Calculated properties

Task: estimate the r²SCAN result for Nb2Ni9Ag (P4/mmm, No. 123).
Answer: plasma frequency ω_p 2.59 eV, Fermi-surface rms average of v_F 3.49 ×10⁵ m/s, ρ·λ 27.6 ×10⁻¹⁶ Ω m², minimum plasma frequency 1.89 eV, ω_p,max 2.88 eV and best-axis ρλ 21.8 ×10⁻¹⁶ Ω m²

Task: estimate the r²SCAN result for AgTa3O8 (P21/c, No. 14).
Answer: distance between the nearest tantalum and oxygen atoms 1.85 angstrom and distance between the nearest silver and oxygen atoms 2.30 angstrom